Computed values

| formula | symmetry | case | method | remark | result |
|---|---|---|---|---|---|
| Ti2NbCo6Al3 | Pmm2 | - | DFT (r2SCAN) | - | lattice constant a 3.764 Å; lattice constant b 3.908 Å; lattice constant c 10.18 Å |
| monoclinic In3Al5PAs7 | No. 8 | Zn replacing Al (site 2 of 5), 1 in 15 | DFT (r2SCAN) | - | lattice constant a 7.085 Å; lattice constant b 4.094 Å; lattice constant c 27.12 Å; mean distance from the doped site to its 4 nearest neighbours 2.478 Å; change in volume per atom -0.252 % |
| As2S2Se | - | P replacing As (site 2 of 2) in a sheet, 1 in 8 | DFT (r2SCAN) | - | lattice constant a 9.660 Å; lattice constant b 11.65 Å; height between the outermost atoms 3.491 Å; mean distance from the doped site to its 3 nearest neighbours 2.200 Å; change in area per atom -0.360 % |
| InAu5Sb2 | P21/m | - | DFT (r2SCAN) | - | lattice constant a 4.914 Å; lattice constant b 12.30 Å; lattice constant c 5.922 Å |
| Ba3MgFe2O9 | P-3m1 | Co substituting for Fe, 1 in 6 | DFT (r2SCAN) | - | lattice constant a 5.608 Å; lattice constant c 6.891 Å; mean distance from the doped site to its 6 nearest neighbours 2.053 Å; change in volume per atom 1.758 % |
| cubic Mn3Pt | No. 221 | Ru replacing Mn, 8.33% Ru | DFT-PBEsol | doubtful | lattice constant a 3.661 Å; mean distance from the doped site to its 12 nearest neighbours 2.591 Å; change in volume per atom 5.827 % |
| tetragonal Ca3Pd2Ag | No. 123 | Mg replacing Ag, 1 in 4 | DFT (r2SCAN) | - | lattice constant a 3.577 Å; lattice constant c 10.81 Å; mean distance from the doped site to its 14 nearest neighbours 3.397 Å; change in volume per atom 1.573 % |
| rhombohedral Nb4W2RuCu | No. 166 | Mo replacing W, 1 in 8 | DFT (r2SCAN) | - | lattice constant a 4.505 Å; lattice constant c 22.12 Å; mean distance from the doped site to its 8 nearest neighbours 2.758 Å; change in volume per atom -0.090 % |